First-principles data

Q: What does r2SCAN give for Sc2Ni3Ge5 (Cmc21)?
A: The ΔEf is -0.52 eV/atom.

Task: estimate the r2SCAN+rVV10 result for BaGe2 (Pnma).
Answer: calculated electronic band gap 0.74 eV
Measurements on it find a band gap of 1.0 eV (orthorhombic).